DFT results

ordered In$_{0.25}$Ga$_{0.75}$N (P$\bar{4}$3m), holes in the valence band / HSE06+SOC / thermoelectric power at 900 K and a carrier density of 1e+18 cm⁻³ 788 μV/K / thermoelectric power at 900 K and a carrier density of 1e+19 cm⁻³ 590 μV/K / thermoelectric power at 900 K and a carrier density of 1e+20 cm⁻³ 392 μV/K / thermoelectric power at 900 K and a carrier density of 1e+21 cm⁻³ 201 μV/K
1T-platinum(IV) sulfide, mobile electrons / HSE06+SOC / thermoelectric power at 900 K and a carrier density of 1e+18 cm⁻³ -756 μV/K / thermoelectric power at 900 K and a carrier density of 1e+19 cm⁻³ -568 μV/K / thermoelectric power at 900 K and a carrier density of 1e+20 cm⁻³ -373 μV/K / thermoelectric power at 900 K and a carrier density of 1e+21 cm⁻³ -194 μV/K
Hg$_{2}$CdO$_{2}$(SO$_{4}$) (P$\bar{1}$), holes in the valence band / r2SCAN+SOC / thermoelectric power at 900 K and a carrier density of 1e+18 cm⁻³ 717 μV/K / thermoelectric power at 900 K and a carrier density of 1e+19 cm⁻³ 519 μV/K / thermoelectric power at 900 K and a carrier density of 1e+20 cm⁻³ 321 μV/K / thermoelectric power at 900 K and a carrier density of 1e+21 cm⁻³ 129 μV/K
PdB$_{2}$O$_{4}$ (I$\bar{4}$2d), mobile electrons / HSE06+SOC / thermoelectric power at 900 K and a carrier density of 1e+18 cm⁻³ -691 μV/K / thermoelectric power at 900 K and a carrier density of 1e+19 cm⁻³ -493 μV/K / thermoelectric power at 900 K and a carrier density of 1e+20 cm⁻³ -296 μV/K / thermoelectric power at 900 K and a carrier density of 1e+21 cm⁻³ -110 μV/K
BaAu2SnS4 (C2221), holes / HSE06+SOC / thermoelectric power at 900 K and a carrier density of 1e+18 cm⁻³ 552 μV/K / thermoelectric power at 900 K and a carrier density of 1e+19 cm⁻³ 356 μV/K / thermoelectric power at 900 K and a carrier density of 1e+20 cm⁻³ 172 μV/K / thermoelectric power at 900 K and a carrier density of 1e+21 cm⁻³ 39 μV/K
ScInO3 (Pnma), electrons / r2SCAN+SOC / thermoelectric power at 900 K and a carrier density of 1e+18 cm⁻³ -533 μV/K / thermoelectric power at 900 K and a carrier density of 1e+19 cm⁻³ -336 μV/K / thermoelectric power at 900 K and a carrier density of 1e+20 cm⁻³ -155 μV/K
ZrCuSiAs-type LaZnAsO (P4/nmm), holes / r2SCAN+SOC (remark: The undoped crystal's own electrons and holes change the coefficient by 10 μV/K or more up to 10¹⁸ per cm³ at 900 K, and the second set's often at heavier doping and lower temperature too. Those values hang on the gap, and on giving electrons and holes the same relaxation time. r2SCAN usually makes a gap too narrow. HSE06 gives these bands a gap of 1.21 eV) / thermoelectric power at 900 K and a carrier density of 1e+18 cm⁻³ 362 μV/K / thermoelectric power at 900 K and a carrier density of 1e+19 cm⁻³ 461 μV/K / thermoelectric power at 900 K and a carrier density of 1e+20 cm⁻³ 275 μV/K / thermoelectric power at 900 K and a carrier density of 1e+21 cm⁻³ 109 μV/K
HoAgSn intermetallic (P6$_{3}$mc), holes in the valence band / HSE06 / thermoelectric power at 900 K and a carrier density of 1e+18 cm⁻³ -26 μV/K / thermoelectric power at 900 K and a carrier density of 1e+19 cm⁻³ -26 μV/K / thermoelectric power at 900 K and a carrier density of 1e+20 cm⁻³ -24 μV/K / thermoelectric power at 900 K and a carrier density of 1e+21 cm⁻³ 15 μV/K
CuIn$_{3}$P$_{2}$S$_{2}$ (P$\bar{4}$m2), holes in the valence band / r2SCAN+SOC (remark: The undoped crystal's own electrons and holes change the coefficient by 10 μV/K or more up to 10¹⁸ per cm³ at 300 K, up to 10¹⁹ at 600 K and up to 10²⁰ at 900 K, and the second set's often at heavier doping and lower temperature too. Those values, of which some even have their sign reversed, hang on the gap, and on giving electrons and holes the same relaxation time. r2SCAN usually makes a gap too narrow. HSE06 gives these bands a gap of 1.02 eV) / thermoelectric power at 900 K and a carrier density of 1e+18 cm⁻³ -143 μV/K / thermoelectric power at 900 K and a carrier density of 1e+19 cm⁻³ -96 μV/K / thermoelectric power at 900 K and a carrier density of 1e+20 cm⁻³ 294 μV/K / thermoelectric power at 900 K and a carrier density of 1e+21 cm⁻³ 182 μV/K
barium zirconium vanadium oxide BaZrV$_{2}$O$_{8}$ (P$\bar{3}$m1), holes in the valence band / r2SCAN+SOC / thermoelectric power at 900 K and a carrier density of 1e+18 cm⁻³ 802 μV/K / thermoelectric power at 900 K and a carrier density of 1e+19 cm⁻³ 604 μV/K / thermoelectric power at 900 K and a carrier density of 1e+20 cm⁻³ 407 μV/K / thermoelectric power at 900 K and a carrier density of 1e+21 cm⁻³ 221 μV/K
BiTeSe (C2/m), holes in the valence band / HSE06+SOC / thermoelectric power at 900 K and a carrier density of 1e+18 cm⁻³ 91 μV/K / thermoelectric power at 900 K and a carrier density of 1e+19 cm⁻³ 214 μV/K / thermoelectric power at 900 K and a carrier density of 1e+20 cm⁻³ 243 μV/K / thermoelectric power at 900 K and a carrier density of 1e+21 cm⁻³ 100 μV/K
Ag$_{2}$CdSiTe$_{2}$Se$_{2}$ (Fmm2), mobile electrons / r2SCAN+SOC (remark: The undoped crystal's own electrons and holes change the coefficient by 10 μV/K or more up to 10¹⁸ per cm³ at 600 K and up to 10¹⁸ at 900 K, and the second set's often at heavier doping and lower temperature too. Those values hang on the gap, and on giving electrons and holes the same relaxation time. r2SCAN usually makes a gap too narrow. HSE06 gives these bands a gap of 0.91 eV) / thermoelectric power at 900 K and a carrier density of 1e+18 cm⁻³ -194 μV/K / thermoelectric power at 900 K and a carrier density of 1e+19 cm⁻³ -201 μV/K / thermoelectric power at 900 K and a carrier density of 1e+20 cm⁻³ -114 μV/K
Sn3TeS8 (R-3m), electrons / HSE06+SOC / thermoelectric power at 900 K and a carrier density of 1e+18 cm⁻³ -476 μV/K / thermoelectric power at 900 K and a carrier density of 1e+19 cm⁻³ -392 μV/K / thermoelectric power at 900 K and a carrier density of 1e+20 cm⁻³ -205 μV/K / thermoelectric power at 900 K and a carrier density of 1e+21 cm⁻³ -77 μV/K
AgInTe2 (P-4m2), electrons / r2SCAN+SOC (remark: The undoped crystal's own electrons and holes change the coefficient by 10 μV/K or more up to 10¹⁸ per cm³ at 600 K and up to 10¹⁹ at 900 K, and the second set's often at heavier doping and lower temperature too. Those values hang on the gap, and on giving electrons and holes the same relaxation time. r2SCAN usually makes a gap too narrow. HSE06 gives these bands a gap of 0.45 eV) / thermoelectric power at 900 K and a carrier density of 1e+18 cm⁻³ -122 μV/K / thermoelectric power at 900 K and a carrier density of 1e+19 cm⁻³ -176 μV/K / thermoelectric power at 900 K and a carrier density of 1e+20 cm⁻³ -136 μV/K
cubic silver niobium oxide, mobile electrons / r2SCAN+SOC / thermoelectric power at 900 K and a carrier density of 1e+18 cm⁻³ -724 μV/K / thermoelectric power at 900 K and a carrier density of 1e+19 cm⁻³ -526 μV/K / thermoelectric power at 900 K and a carrier density of 1e+20 cm⁻³ -329 μV/K / thermoelectric power at 900 K and a carrier density of 1e+21 cm⁻³ -143 μV/K
copper mercury indium sulfide CuHg$_{2}$InS$_{4}$ (Pmn2$_{1}$), mobile electrons / HSE06+SOC / thermoelectric power at 900 K and a carrier density of 1e+18 cm⁻³ -332 μV/K / thermoelectric power at 900 K and a carrier density of 1e+19 cm⁻³ -172 μV/K